With r2SCAN+rVV10, we obtain for the (100) surface of In2Se5 [I4/m] (ending in 2 Se over In2Se, from the bulk band edges) an ionization energy of 6.3 eV.
Calculations on the (010) surface of LuBiO3 [Pnma] (ending in half a plane of BiO over O, from the bulk band edges) with HSE06 yield an ionization energy of 5.3 eV.
With HSE06, we obtain for the (001) surface of CaSn2O5 [P-1] (ending in O over O and Ca, from the bulk band edges) an ionization energy of 8.0 eV.
Calculations on the (01-12) surface of Ba2ZnTeO6 [R-3m] (ending in Ba over O, from the bulk band edges) with r²SCAN yield an ionization energy of 4.7 eV.
Calculations on SrCuSbOSe$_{2}$(001) [P2$_{1}$/m] (Cu-terminated, with Se beneath, from the bulk band edges) with HSE06 yield an ionization energy of 5.5 eV.
With HSE06, we obtain for Ag$_{3}$CuIn$_{4}$Te$_{8}$(001) [P$\bar{4}$] (terminated by a half layer of Te, with AgIn, 2 Te, AgIn, 2 Te and CuIn beneath, from the bulk band edges) an ionization energy of 4.8 eV.
Calculations on Ba$_{2}$InIrO$_{6}$(001) [C2/m] (terminated by a half layer of In, with O beneath, from the bulk band edges) with HSE06 yield an ionization energy of 5.0 eV.
Calculations on Si$_{2}$(CN$_{2}$)N$_{2}$(100) [Aea2] (N-terminated, with Si beneath, from the bulk band edges) with HSE06 yield an ionization energy of 7.7 eV.